DFT results

When a TaN(10-10) [P-62m] contact on monoclinic As2Te3(100) is calculated with r²SCAN+rVV10 with HSE06 band edges (remark: this method failed a lab check: a barrier's change between two metals on one substrate), the barrier height ΦBn is 0.0457 eV and the barrier height ΦBp is 0.619 eV.

We ran a dielectric-dependent hybrid + SOC on the junction between SrSnO3 and KNbO3, strained to KNbO3 (001) (remark: this method failed a lab check: barrier for electrons) and found that its conduction band offset ΔEc (positive if lower in SrSnO3) is -0.936 eV.

We ran r²SCAN+rVV10 on cubic NiAl(110) on hexagonal ScB2(10-11) and found that its work of separation (WoS) is 2.92 J m⁻², its smallest cross-interface atomic separation is 2.10 Å and its contact potential difference (CPD) is 0.933 eV.

When hexagonal MoN(10-10) on tetragonal BaSrTi2O6(110) [perovskite (100)] is calculated with r²SCAN+rVV10, the smallest cross-interface atomic separation is 1.94 Å and the potential step due to the interface dipole is 0.259 eV.

When the junction between InxAl1−xAs (x = 0.5) and InxAl1−xAs (x = 0.75), strained to In0.5Al0.5As (001) is calculated with HSE06 + SOC, the conduction band offset ΔEc (positive if lower in In0.5Al0.5As) is -0.344 eV, the valence band offset ΔEv (positive if lower in In0.75Al0.25As) is -0.219 eV, the calculated band gap Eg of In0.5Al0.5As is 1.44 eV and the calculated band gap Eg of In0.75Al0.25As is 0.881 eV.

We ran r²SCAN+rVV10 with HSE06 band edges on P21/m ZrSe3(001) on F-43m AlSb(110) and found that its valence band offset ΔEv (positive if lower in AlSb) is -0.346 eV and its conduction band offset ΔEc (positive if lower in AlSb) is -0.953 eV.

We ran r²SCAN+rVV10 on cubic ScPd3(110) on cubic LaSn3(110) and found that its work of separation (WoS) is 2.96 J m⁻², its smallest cross-interface atomic separation is 2.65 Å and its contact potential difference (CPD) is 0.370 eV.

We ran r²SCAN+rVV10 with HSE06 band edges on a film of cubic Si(100) on t-ZrO2(100) and found that its valence band offset ΔEv (positive if lower in ZrO2) is 4.31 eV and its conduction band offset ΔEc (positive if lower in ZrO2) is -0.270 eV. As measured, the interface of Si with ZrO2 has a valence band offset of 2.95 eV (in size, XPS) and a conduction band offset of 1.76 eV (in size, XPS).